Computed values

[CCSD(T)//ωB97X-D3(BJ)] the gas-phase dissociation Nb(O)HEt2 → Nb(O)HEt + C2H5 (remark: not checked against measurements; some of this molecule's thresholds have a large triples correction): bond dissociation energy at 0 K = 2.90 eV
[CCSD(T)//ωB97X-D3(BJ)] removal of H₂O from gaseous ZrF₄(OH₂) to leave ZrF₄ (remark: not checked against measurements): bond dissociation energy at 0 K = 0.71 eV
[B2GP-PLYP-D3(BJ)//ωB97X-D3(BJ)] gas-phase dissociation ScEt2(NH2) → ScEt(NH2) + C2H5 (remark: not checked against measurements): bond dissociation energy at 0 K = 2.84 eV
[r2SCAN-D4//ωB97X-D3(BJ)] gas-phase dissociation Sc(NMe2)2(OH) → Sc(NMe2)(OH) + NMe2 (remark: not checked against measurements): bond dissociation energy at 0 K = 3.51 eV
[PBE0-D3(BJ)//ωB97X-D3(BJ)] cleavage of the CoCl₂–O(THF) dative bond in gas-phase CoCl₂(thf), giving CoCl₂ + THF, thf: tetrahydrofuran (remark: not checked against measurements): bond dissociation energy at 0 K = 0.99 eV
[r2SCAN-D4//ωB97X-D3(BJ)] gas-phase dissociation NbCl5(PMe3) → NbCl4(PMe3) + Cl (remark: not checked against measurements): bond dissociation energy at 0 K = 3.17 eV
[r2SCAN-D4//ωB97X-D3(BJ)] the gas-phase dissociation Co(CO)(NO)(py) → Co(CO)(py) + NO, py: pyridine (remark: not checked against measurements): bond dissociation energy at 0 K = 2.24 eV
[ωB97M-V//ωB97X-D3(BJ)] gas-phase dissociation CoFCl(tmeda) → CoF(tmeda) + Cl, tmeda: tetramethylethylenediamine (remark: not checked against measurements): bond dissociation energy at 0 K = 4.56 eV